DFT results

r2SCAN run on amorphous Ga-Zn oxide (Ga:Zn = 1:1), Zn atom (neighbours O at 1.87, 1.96, 2.01 and 2.07 Å; nearest metal Ga at 2.76 Å; 3.25 Å from the defect) at interstitial H (charge 0; as H on metal; nearest metals Zn at 1.8 Å, Zn at 1.9 Å, Zn at 3.0 Å, Ga at 3.2 Å and Zn at 3.3 Å) (remark: a learned potential made the glass; the structure isn't a minimum in HSE06; the isotropic part lacks core polarization; this form is never the stable one in HSE06) finished: ⁶⁷Zn isotropic hf coupling = -4.5 MHz, zinc-67 principal hyperfine parameter A of smallest magnitude = -3.3 MHz, ⁶⁷Zn hyperfine principal value (intermediate in magnitude) = -4.4 MHz, principal ⁶⁷Zn hyperfine coupling constant of largest magnitude = -5.8 MHz
HSE06 on r2SCAN geometries run on In-Ga-Zn oxide (amorphous, 1:2:1 metal atomic ratio), Zn atom (neighbours O at 1.91, 1.92 and 2.09 Å; nearest metal Zn at 2.92 Å; 1.76 Å from the defect) at an O vacancy (charge +1; the missing O was bonded to 1 Ga and 3 Zn; nearest metals Zn at 1.8 Å, Zn at 1.8 Å, Zn at 2.1 Å, Ga at 2.7 Å and In at 3.5 Å) (remark: not checked against measurements; a learned potential made the glass; it may ionize in a larger cell; the isotropic part lacks core polarization; this form is never the stable one in HSE06) finished: ⁶⁷Zn isotropic hf coupling = 219 MHz, zinc-67 principal hyperfine parameter A of smallest magnitude = 210 MHz, ⁶⁷Zn hyperfine principal value (intermediate in magnitude) = 212 MHz, principal ⁶⁷Zn hyperfine coupling constant of largest magnitude = 235 MHz
LAK on r2SCAN geometries run on amorphous In-Ga-Zn oxide (In:Ga:Zn = 5:1:3), Zn atom (neighbours O at 1.89, 2.03 and 2.24 Å; nearest metal Zn at 2.93 Å; 1.79 Å from the defect) with the most spin in its sphere at an O vacancy (charge +1; the missing O was bonded to 3 In and 1 Zn; nearest metals Zn at 1.8 Å, In at 2.2 Å, In at 2.3 Å, In at 2.5 Å and In at 3.6 Å) (remark: not checked against measurements; a learned potential made the glass; it may ionize in a larger cell; the isotropic part lacks core polarization; this form is never the stable one in HSE06) finished: ⁶⁷Zn isotropic hf coupling = 401 MHz, zinc-67 principal hyperfine parameter A of smallest magnitude = 391 MHz, ⁶⁷Zn hyperfine principal value (intermediate in magnitude) = 393 MHz, principal ⁶⁷Zn hyperfine coupling constant of largest magnitude = 419 MHz
LAK on r2SCAN geometries run on amorphous ternary oxide containing indium and zinc in a mole ratio of 1 to 2, Zn atom (neighbours O at 1.91, 1.92 and 2.10 Å; nearest metal Zn at 2.78 Å; 1.91 Å from the defect) at an O vacancy (charge +1; the missing O was bonded to 1 In and 2 Zn; nearest metals Zn at 1.9 Å, Zn at 1.9 Å, In at 2.1 Å, Zn at 3.3 Å and Zn at 3.4 Å) (remark: not checked against measurements; a learned potential made the glass; the isotropic part lacks core polarization; this form is never the stable one in HSE06) finished: ⁶⁷Zn isotropic hf coupling = 117 MHz, zinc-67 principal hyperfine parameter A of smallest magnitude = 110 MHz, ⁶⁷Zn hyperfine principal value (intermediate in magnitude) = 111 MHz, principal ⁶⁷Zn hyperfine coupling constant of largest magnitude = 131 MHz